Computed values

a shorted capacitor of polar (Pca21) Hf0.5Zr0.5O2 (001) between Ti-ended TiB2(0001) electrodes, 8 cation planes thick, ordered alloy, AlB2-type TiB2 strained to fit the film, abrupt single-domain model, polarization counted from cubic fluorite, polarized from bottom to top, with one O moved from the film's outermost layer into the electrode at the bottom interface, one per 79 Å², neutral cell by RPBE on r²SCAN+rVV10 geometries (remark: the same calculation in r2SCAN+rVV10 missed its lab check; includes a change in the film far from the defect) -> energy cost of moving the O atom from the film into the electrode 7.32 eV
bare Co(0001), band of the bend of CH bonded to two C (the 3rd highest in wavenumber of 3 such; one mode per cell) at the reacting site after the step aniline → NHPh* + H* (aniline dissociates at a bond to H), 0.8 nm² cell by rev-vdW-DF2 (remark: not checked against measurements; the product may have lower forms) -> out-of-plane IR intensity per cell 2.2 km/mol
diffusion of bromine in bulk rhodium by RPBE (remark: the same calculation in r2SCAN missed its lab check) -> energy difference between substitutional Br and the most stable state of Br there 0.00 eV, relative energy of the substitutional Br–vacancy pair on Rh sites, referenced to the most stable Br state there 0.72 eV
Nb$_2$N (space group P$\bar{3}$1m), Zn diffusion via vacancies, on Nb's site, paired with a vacancy of Nb, rich limits set by the pure elements or spontaneous vacancies, ignoring other compounds by PBEsol on r²SCAN geometries (remark: the same calculation in r2SCAN missed its lab check; diffusion in real samples may be far faster) -> activation energy of diffusion with equilibrium vacancies, Nb-rich 6.13 eV, activation energy of diffusion with equilibrium vacancies, N-rich 4.52 eV